Simulation summary

Task: estimate the r²SCAN+rVV10 result for orthorhombic Li₂ZnCl₄ (dilithium tetrachlorozincate) (Pnma).
Answer: bulk modulus 28 GPa

Q: What does DFT-r2SCAN give for tetragonal Ti₄ZnGe₇ (I4̄m2)?
A: The bulk modulus is 119 GPa.